Calculated properties

- Y$_8$Si$_3$Te$_3$Se in R-3m, No. 166, V$_\text{Te}^{0}$, 30 atoms per supercell, pure elements as reference: optPBE-vdW (remark: doubtful: it includes the strain energy of another functional's geometry) ΔE$_f$ 3.84 eV
- Ga$_8$NAs$_7$ in R3, No. 146: PET-OMat-S (machine-learned potential) volume per atom 20.3 A^3/atom
- Cs5AuAs2 in R-3m, (11-20) surface, 12.3 Å film: DFT (r2SCAN) EA 1.33 eV
- chalcopyrite copper gallium telluride, (1 1 0) slab, thickness t = 8.5 Å: PET-OMAD-S (machine-learned potential) specific surface energy 0.36 J m-2
- Hf$_5$YN$_6$ in C2/m, No. 12, (0 1 0) slab, thickness t = 14.5 Å: BEEF-vdW E$_{vac}$ − E$_F$ 3.86 eV
- Al$_2$Ti$_5$C$_2$N in R-3m, No. 166, Hf$_\text{Ti}$ (next to 3 C), 1/20 substitution: SOGGA electronic DOS in a window of about ±0.4 eV centered on the Fermi energy 0.389 states/eV per atom
- InAl$_5$As$_6$ in P31m, No. 157: PET-OMat-S (machine-learned potential) volume per atom 24.4 A^3/atom
- stannite-type ZnCu$_2$GeTe$_4$, Rh$_\text{Ge}$, 1/5 substitution: TM (remark: doubtful: it includes the strain energy of another functional's geometry) substitutional energy 0.90 eV
- ZnRh$_5$Mg$_2$B$_2$ in P4/mbm, No. 127, Ag$_\text{Mg}$, 1/8 substitution: DFT (PBEsol) electronic DOS in a window of about ±0.4 eV centered on the Fermi energy 0.372 states/eV per atom
- Ti$_3$Ca$_2$O$_8$ in C2/m, No. 12, (1 1 0) slab, thickness t = 15.7 Å: hybrid DFT (HSE06) EA 2.58 eV
- NbW3Mo6 in P21/m, (010) surface, 6.7 Å film: hybrid DFT (HSE06) E$_{vac}$ − E$_F$ 4.78 eV
- CuCaSb in P6$_3$/mmc, No. 194: optB88-vdW (remark: doubtful: the average over energy may be far from the value at the Fermi level itself, and can even change the other way) electronic DOS in a window of about ±0.4 eV centered on the Fermi energy 0.131 states/eV per atom
- In$_4$AuRh in P4/mmm, No. 123, (1 0 1) slab, thickness t = 7.4 Å: BLYP (remark: doubtful) electronic DOS in a window of about ±0.2 eV centered on the Fermi energy 0.522 states/eV per atom
- Sn$_2$MnZr$_6$ in P-62m, No. 189: WC electronic DOS in a window of about ±0.4 eV centered on the Fermi energy 1.060 states/eV per atom
- Zr3N2 in R3m: hybrid DFT (HSE06) electronic DOS in a window of about ±0.4 eV centered on the Fermi energy 0.523 states/eV per atom
- chalcopyrite In$_{0.5}$Ga$_{0.5}$As: r2SCAN-L calculated min. direct gap 0.268 eV [measured: In0.5Ga0.5As (alloy, F-43m): band gap 0.75 eV]
- Al$_4$Ru$_5$Ta in P4/mmm, No. 123, Ru$_\text{Ta}^{0}$, simulation box of 40 atoms: DFT (r2SCAN) average outward relaxation of the first-neighbor shell around the defect 0.011 Å, largest displacement of a host atom 0.020 Å
- Ni$_3$Rh, film with its surfaces parallel to the (100) planes, ~8 Å thick ({0001} of the parent hexagonal lattice): hybrid DFT (HSE06) electronic DOS in a window of about ±0.2 eV centered on the Fermi energy 0.288 states/eV per atom, spin polarization around the Fermi energy -20.06 %, highest spin magnetic moment among all atomic sites 1.100 μ_B
- ordered Mg$_{0.25}$Cd$_{0.25}$Zn$_{0.5}$O in I-4, No. 82, V$_\text{Zn}^{0}$ (site 1 of 2), simulation box of 32 atoms: hybrid DFT (HSE06) average outward relaxation of the first-neighbor shell around the defect 0.446 Å, largest displacement of a host atom 0.447 Å
- TiAsS$_4$ in P2/m, No. 10, 2D form, 2 layers thick: rev-vdW-DF2 cleavage energy 0.35 J m-2
- CoRuSc$_6$ in I4/mmm, No. 139: hybrid DFT (HSE06) electronic DOS in a window of about ±0.4 eV centered on the Fermi energy 0.526 states/eV per atom, spin polarization around the Fermi energy 60.60 %, highest spin magnetic moment among all atomic sites 1.577 μ_B
- In$_6$P$_4$AsSb in C2, No. 5, V$_\text{P}^{0}$ (site 1 of 4), simulation box of 36 atoms: DFT (PBEsol) calculated energy of the lowest unoccupied state relative to the highest occupied state 0.000 eV
- Cu3SbTe4 in I-42m: HISS electronic DOS in a window of about ±0.4 eV centered on the Fermi energy 0.121 states/eV per atom
- lanthanum scandate in P-6m2, No. 187, Sc$_\text{La}^{0}$, 45 atoms per supercell, pure elements as reference: DFT (PBEsol) ΔE$_f$ -0.28 eV
- CoRb$_2$Se$_2$ in Ibam, No. 72, Mn$_\text{Co}$, 1/6 substitution: r2SCAN+rVV10 (remark: not the ground state) net spin magnetic moment per cell 20 μ_B, highest spin magnetic moment among all atomic sites 4.428 μ_B
- L11 CuAu, Pt$_\text{Au}$, 1/16 substitution: DFT (PBEsol) electronic DOS in a window of about ±0.4 eV centered on the Fermi energy 0.310 states/eV per atom
- AlZn$_3$Sc$_2$ in P6$_3$/mmc, No. 194, (10-10) slab, thickness t = 9.1 Å: DFT (r2SCAN) E$_{vac}$ − E$_F$ 3.52 eV
- HfSe in I4$_1$md, No. 109, P$_\text{Se}$, 1/18 substitution: DFT (PBEsol) substitutional energy -0.24 eV
- Sc6PtSe2 in P-62m, (10-10) surface, 19.4 Å film: optB88-vdW (remark: doubtful: it includes the strain energy of another functional's geometry) specific surface energy 0.86 J m-2
- half-Heusler RhThSb, (1 1 0) slab, thickness t = 11.7 Å: HSEsol EA 3.25 eV
- ordered Zr$_{0.5}$Ti$_{0.5}$GeTe in P4mm, No. 99, V$_\text{Ge}^{0}$, 24 atoms per supercell, pure elements as reference: vdW-DF3-opt2 ΔE$_f$ 1.63 eV
- Mg$_7$Sb in P-6m2, No. 187, Cd$_\text{Mg}$ (site 2 of 3), 1/42 substitution: DFT (r2SCAN) electronic DOS in a window of about ±0.4 eV centered on the Fermi energy 0.348 states/eV per atom